Ga for Si in plane 2 (site 3, with 2 Ge and 2 Si as neighbours) at a contact of amorphous Ti0.50(Si,Ge)0.50 on Si0.5Ge0.5, wide sample 6
functional: r2SCAN (VASP, relaxed)
segregation energy from the bulk: -0.28 eV
shift of the electron barrier: 0.186 eV
volume added by the dopant: 0.0848 Å³

O₂ on adsorbate-free Nb(110)
functional: HSE06 (VASP)
O2 dissociation barrier: 0.11 eV
O2 dissociative adsorption energy: -10.07 eV
work function before O2 arrives: 4.67 eV

+1.5%-strained rhodium (111) surface with adsorbed O atoms
functional: HSE06 (our DFT code, free layers: 2, k points: 16, layers: 4)
O adsorption energy at 1/4 ML: -2.07 eV
change in work function at 1/4 ML: 0.85 eV

sample 6 of the contact of amorphous Ti₀.₅₀(Si,Ge)0.50 on Si₀.₅Ge₀.₅ with Ge replaced by As at plane 4, site 3 (1 Ge and 3 Si neighbours)
functional: HSE06 with spin–orbit coupling
segregation energy from the bulk: -0.66 eV
shift of the electron barrier: -0.652 eV

P jump along Si(0)-Si(2+)-O in model A of the SiO₂/Si(111) interface (entry 60, Si-Si bond length 2.39 Å, Si-O-Si bond angle 147°) at an applied strain of -3.1%
functional: r2SCAN (VASP, relaxed, arrangements: 3)
formation energy relative to the atom in crystalline Si: 1.01 eV

Σ27(115) GB in Cu
functional: LDA (CP2K, on a learned potential's structure, mesh ang: 28, transmission mesh ang: 130)
specific resistance: 0.083 fΩ m²

O_ads on Pt(111) covered with one monolayer of Rh and then dosed with 3 L of O₂ at 350 K
functional: kinetic Monte Carlo on the mean of r2SCAN and BEEF-vdW
oxygen coverage: 0.29 ML